Calculated properties

When the reaction Si-O + NH3 → Si-NH2 + H-O of one molecule with one Si-O bond in organosilicate glass (SiCOH) with one methyl group to three Si (modelled as Si30C10O55H30) (at one 1.62 Å bond picked as typical, with the attacked Si bonded to 4 O, and the leaving O to 2 Si at an angle of 137° to the bond) is calculated with PBE0-D3(BJ) on r2SCAN+rVV10 geometries (remark: not checked against measurements; the glass is a bond-switching model), the energy of the molecule beside the bond before it reacts (relative to the free gas and the empty glass) is -0.26 eV.
When a Ga atom (neighbours O at 1.80, 1.85 and 1.86 Å; H at 1.58 Å; nearest metal Zn at 2.98 Å; 1.58 Å from the defect) at an O vacancy holding one H (charge -1; as H on metal; the missing O was bonded to 3 Ga; nearest metals Ga at 1.4 Å, Zn at 2.0 Å, Ga at 2.3 Å, Zn at 3.0 Å and Ga at 3.2 Å) in amorphous mixed oxide of indium, gallium and zinc in the atomic proportions 1:2:1 is calculated with HSE06 ΔSCF on r2SCAN geometries (remark: not checked against measurements; a learned potential made the glass; metals trap two of the electrons, and in HSE06 such forms are almost never as stable as charge +1; without the cell's charged background, about 0.2 eV higher per unit of positive charge), the core-level Ga 2p binding-energy shift (relative to its element's mean in the defect-free film) is -0.24 eV.
When the aqueous cleavage of the Si-O bond of Si(OH)3-OB(OH)2 (a cluster model of borosilicate glass) by acid hydrolysis with H3O⁺ (3 further explicit waters, etchant at 1 mol/L, associative path) is calculated with PBE0-D3(BJ)/SMD//B3LYP-D4 (remark: this method missed its lab check; the change with temperature is unreliable; probably too high, as the hydronium must stay beside the bond), the log10 of the Eyring rate per bond in s⁻¹ (80 °C, 1 mol/L of etchant) is -1.2 and the log10 of the Eyring rate per bond in s⁻¹ (160 °C, 1 mol/L of etchant) is -0.5.
We ran transition-state theory on optB88-vdW//r2SCAN+rVV10 (no better than guessing on published processes) on the initial uptake of tris(dimethylamino)silane after the inhibitor (dimethylamino)trimethylsilane (100 Pa; a layer with a one-molecule gap in each cell wherever it stays) on pristine Cu(111) compared to a-SiO2 with a surface OH density of 4.1 per nm² (p_precursor = 10 Pa) (remark: r2SCAN+rVV10 missed its lab check on sticking probabilities; first steps on ideal surfaces, not a film's selectivity; one patch of a glass that a learned potential made; the slab has a lower form; this approach missed its lab check on selectivity; uptake on Cu(111) may be too high; uptake on SiO2 is rough) and found that its log10 of the uptake rate on Cu(111) over that on SiO2 (150 °C) is 7.9 and its log10 of the uptake rate on Cu(111) over that on SiO2 (250 °C) is 7.2.
We ran ωB97X-D3(BJ) on gaseous BClBr2⁺ (doublet, cation of: dibromochloroborane) and found that its B-Cl distance is 1.665 Å, its B-Br distance (center to ligand) is 1.916 Å, its Br-B-Br angle is 96 degrees and its Br-B-Cl angle is 132 degrees.
When a shorted capacitor of wurtzite Al0.67Sc0.33N (0001) between Al-ended CoAl(001) electrodes (8 cation planes thick, ordered alloy with zigzag chains of the rarer cation, CsCl-type CoAl strained to fit the film, abrupt single-domain model, planes counted from the interface that the polarization points away from) is calculated with r2SCAN+rVV10 (remark: not checked against measurements), the density of states at the Fermi level in cation plane 1 is 0.013 per eV per cation, the density of states at the Fermi level in cation plane 2 is 0.0012 per eV per cation, the density of states at the Fermi level in cation plane 3 is 0.00023 per eV per cation, the density of states at the Fermi level in cation plane 4 is 5.5e-05 per eV per cation, the density of states at the Fermi level in cation plane 5 is 0.00025 per eV per cation and the density of states at the Fermi level in cation plane 6 is 0.0013 per eV per cation.
When free-standing monolayer 1H-MoS2 with a 21.8°, Mo-Mo-bonded 5-7 tilt boundary and one adsorbed Y atom is calculated with HSE06+rVV10 on r2SCAN+rVV10 geometries (remark: the same calculation in r2SCAN+rVV10 missed its lab check), the binding energy (at its deepest site, against the free atom, positive if bound) is 7.09 eV, the energy relative to the free atom (at the transition state for passing through) is -3.12 eV, the energy relative to an adatom on the pristine sheet (at its deepest site) is -4.50 eV and the energy relative to an adatom on the pristine sheet (at the transition state for passing through) is -0.53 eV.
When the gas-phase ion-pair formation e⁻ + OEt → C2H5⁺ + O⁻ + e⁻ (parent molecule: ethoxyl radical) is calculated with B2GP-PLYP-D3(BJ)//ωB97X-D3(BJ) (remark: not checked against measurements; a structure keeps a stray imaginary mode), the thermochemical threshold energy at 0 K is 10.55 eV.
We ran ωB97M-V//ωB97X-D3(BJ) on the reactant complex of the gas-phase reaction Al(CH3CH(CH3)O)(CH3)2 + SiF(OH)(OSiH3)2 → Al(OSiF(OSiH3)2)(CH3CH(CH3)O)(CH3) + CH4 (singlet; second reactant: a molecular model of a silanol beside a fluoride; surface modeled: silica) (remark: not checked against measurements) and found that its enthalpy at 298 K relative to the separated reactants is -94.1 kJ/mol.
We ran HSE06 on r2SCAN+rVV10 geometries on layered hexagonal AlN doped with 8.33 cat% In, held flat (lattice-matched in plane to wurtzite (0001), biaxially strained by -2%, one SQS supercell (Al44In4N48)) (remark: this method missed its lab check) and found that its calculated band gap (counting any defect levels) is 4.36 eV.
When nitrogen at the oxygen position in zircon-type HfSiO4 (charge 0, spin 1/2, about Cs symmetry, nucleus: Hf with 7 O at 2.11 to 2.31 Å and 1 N at 2.27 Å, 2.27 Å from the atom with the most spin) is calculated with r2SCAN on HSE06 geometries, the net spin on the atom (in its Voronoi cell) is -0.011 electrons.
We ran RPBE//rev-vdW-DF2 on the reaction Rh(acac)3* → Rh(CH3C(O)CHC(CH2)O)(acac)2* + H* on Rh(111) precovered with 23.5 B per nm² (1.57 nm² cell, acac: acetylacetonate) (remark: the layer has a lower arrangement that the search missed; the surface itself rearranges; the search may have missed a lower arrangement of the layer) and found that its energy of the transition state relative to the gas-phase reactant is 1.61 eV.